First-principles data

Within PET-OMat-S (machine-learned potential), a (100)-oriented NbTiO$_4$ surface [I$\bar{4}$m2, tetragonal] (7.8 Å film) is found to have a surface energy of 0.60 J/m2.
a (110)-oriented CsCl-type ruthenium monosilicide surface (6.1 Å film) was studied in MACE-MPA-0 (machine-learned potential), where its surface energy equals 1.81 J/m2.
Within PET-OMAD-S (machine-learned potential), the (110) surface of Pb5S2Se3 [C2/m] (12.3 Å film) is found to have a surface energy of 0.42 J/m2.
a (001)-oriented zirconium disilicide surface [Cmcm, orthorhombic] (7.3 Å film) was studied in PET-OMat-S (machine-learned potential), where its surface energy equals 1.53 J/m2.
a (001)-oriented Ru$_2$Sb$_2$TeS surface [P2$_1$, monoclinic] (6.0 Å film) was studied in PET-OMat-S (machine-learned potential), where its surface energy equals 1.34 J/m2.
a (100)-oriented Pb$_5$S$_4$Se surface [C2/m, monoclinic] (18.5 Å film) was studied in LDA (remark: doubtful: it includes the strain energy of another functional's geometry), where its surface energy equals 0.54 J/m2.
Within PET-OMAD-S (machine-learned potential), the (100) surface of SnSi2CGe2 [I-4m2] (7.3 Å film) is found to have a surface energy of 0.58 J/m2.
a (010)-oriented NbTa surface [Cmme, orthorhombic] (7.0 Å film) was studied in PW91 (remark: doubtful: it includes the strain energy of another functional's geometry), where its surface energy equals 2.20 J/m2.
Within PBEsol, a (110)-oriented Pb$_2$SeTe surface [P4mm, tetragonal] (6.3 Å film) is found to have a surface energy of 0.17 J/m2.
a (11$\bar{2}$0)-oriented AlBN$_2$ surface [R3m, rhombohedral] (11.4 Å film) was studied in PBEsol (remark: doubtful: the cells may differ in a second way, such as a distortion that only some of them made, so their differences needn't come from the stated change), where its surface energy equals 0.55 J/m2.
Within SevenNet-l3i5 (machine-learned potential), the (110) surface of Fe2PtPd [Pmmm] (6.5 Å film) is found to have a surface energy of 1.95 J/m2.
The (100) surface of O'3-NaNiO2 [C2/m] (10.0 Å film) was studied in SevenNet-l3i5 (machine-learned potential), where its surface energy equals 1.06 J/m2.